Computed values

compound, symmetry, system, functional, minimum optical phonon frequency ω_min at the Γ point (imaginary modes negative) [cm⁻¹]
TiZn₂Si (titanium zinc silicide), P4/mmm, -2% biaxial strain in the (001) plane, HSEsol, 163.1
Mg₄LaY intermetallic, F4̄3m, -, HSEsol, 72.41